DFT results

| Formula | Symmetry | Theory | Result |
|---|---|---|---|
| Au₂ScInO₄ | P3̄m1 | the study of doping limits (r²SCAN, against HSE06's band edges) | p-type doping limit above the valence-band top -0.82 eV; n-type doping limit below the conduction-band bottom 0.25 eV |
| WMo₂Te₆ | Cm | the study of doping limits (r²SCAN+rVV10, against HSE06's band edges) | p-type doping limit above the valence-band top -1.03 eV; n-type doping limit below the conduction-band bottom -0.59 eV |
| Ga4Sb3Se4 | P312 | the study of doping limits (r²SCAN+rVV10, against HSE06's band edges) | p-type doping limit above the valence-band top -1.34 eV; n-type doping limit below the conduction-band bottom 0.08 eV |
| KLa₂PTe₂ | P3̄m1 | the study of doping limits (r²SCAN+rVV10, against HSE06's band edges) | p-type doping limit above the valence-band top 0.52 eV; n-type doping limit below the conduction-band bottom -0.81 eV |
| MgGeP2 | I-42d | the study of doping limits (r²SCAN+rVV10, against HSE06's band edges) | p-type doping limit above the valence-band top 0.39 eV; n-type doping limit below the conduction-band bottom 0.16 eV; higher doping limit 0.39 eV |
| KNaLi4Sb2 | R-3m | the study of doping limits (r²SCAN+rVV10, against HSE06's band edges) | p-type doping limit above the valence-band top -0.65 eV; n-type doping limit below the conduction-band bottom 0.77 eV |
| BaSiP₂ | I4̄2d | the study of doping limits (r²SCAN+rVV10, against HSE06's band edges) | p-type doping limit above the valence-band top -0.52 eV; n-type doping limit below the conduction-band bottom -0.12 eV |
| In4SbAs3 | Pmn21 | the study of doping limits (r²SCAN+rVV10, against HSE06's band edges) | p-type doping limit above the valence-band top -0.70 eV; n-type doping limit below the conduction-band bottom -1.04 eV |
| KSiTe₂ | Fmm2 | the study of doping limits (r²SCAN, against HSE06's band edges) | p-type doping limit above the valence-band top 0.48 eV; n-type doping limit below the conduction-band bottom 0.77 eV; lower doping limit 0.48 eV |
| Ba2CdZnTe4 | I-42m | the study of doping limits (r²SCAN+rVV10, against HSE06's band edges) | p-type doping limit above the valence-band top -0.27 eV; n-type doping limit below the conduction-band bottom 0.57 eV |
| Sn₂GeO₆ | P4̄2₁m | the study of doping limits (r²SCAN, against HSE06's band edges) | p-type doping limit above the valence-band top 1.24 eV; n-type doping limit below the conduction-band bottom -1.98 eV |
| La₂GaIrO₆ | P2₁/c | the study of doping limits (r²SCAN, against HSE06's band edges) | p-type doping limit above the valence-band top -1.44 eV; n-type doping limit below the conduction-band bottom 2.07 eV |
| ordered NaIn₀.₅Ga₀.₅Te₂ | I4̄2m | the study of doping limits (r²SCAN+rVV10, against HSE06's band edges) | p-type doping limit above the valence-band top -0.17 eV; n-type doping limit below the conduction-band bottom 0.02 eV |
| CuBS₂ | I4̄2d | the study of doping limits (r²SCAN, against HSE06's band edges) | p-type doping limit above the valence-band top -0.77 eV; n-type doping limit below the conduction-band bottom 1.50 eV |
| α-PbO | - | the study of doping limits (r²SCAN+rVV10, against HSE06's band edges) | p-type doping limit above the valence-band top 0.04 eV; n-type doping limit below the conduction-band bottom -0.59 eV |
| Cu3Al15TeS23 | P1 | the study of doping limits (r²SCAN+rVV10, against HSE06's band edges) | p-type doping limit above the valence-band top 0.69 eV; n-type doping limit below the conduction-band bottom 0.72 eV; lower doping limit 0.69 eV |
| ordered Ga₀.₂₅Al₀.₇₅P | P6₃mc | the study of doping limits (r²SCAN, against HSE06's band edges) | p-type doping limit above the valence-band top -0.41 eV; n-type doping limit below the conduction-band bottom -0.64 eV; higher doping limit -0.41 eV |
| Na₂GeSe₃ | P2₁/c | the study of doping limits (r²SCAN+rVV10, against HSE06's band edges) | p-type doping limit above the valence-band top 0.33 eV; n-type doping limit below the conduction-band bottom 0.82 eV; lower doping limit 0.33 eV |
| ZnAl₂SnP₄ | I4̄ | the study of doping limits (r²SCAN, against HSE06's band edges) | p-type doping limit above the valence-band top 0.57 eV; n-type doping limit below the conduction-band bottom 0.46 eV; lower doping limit 0.46 eV |
| GaO | Pbca | the study of doping limits (r²SCAN, against HSE06's band edges) | p-type doping limit above the valence-band top -0.11 eV; n-type doping limit below the conduction-band bottom -0.56 eV |
| Li2GeSe3 | Cmc21 | the study of doping limits (r²SCAN+rVV10, against HSE06's band edges) | p-type doping limit above the valence-band top 0.70 eV; n-type doping limit below the conduction-band bottom 0.67 eV; lower doping limit 0.67 eV |
| Pb2HfO4 | P42/mbc | the study of doping limits (r²SCAN, against HSE06's band edges) | p-type doping limit above the valence-band top 0.21 eV; n-type doping limit below the conduction-band bottom 0.11 eV |
| HgIn2Se4 | Fd-3m | the study of doping limits (r²SCAN+rVV10, against HSE06's band edges) | p-type doping limit above the valence-band top 0.78 eV; n-type doping limit below the conduction-band bottom -1.12 eV |
| ordered RuTe₀.₂₅Se₁.₇₅ | R3 | the study of doping limits (r²SCAN+rVV10, against HSE06's band edges) | p-type doping limit above the valence-band top -0.25 eV; n-type doping limit below the conduction-band bottom -1.26 eV |